First-principles data

Crystal  Functional  Remark  Electron barrier [eV]  Hole barrier [eV]
TaNi3/β-Ga2O3(100)  r²SCAN with HSE06 band edges  this method failed its lab check  0.41  3.77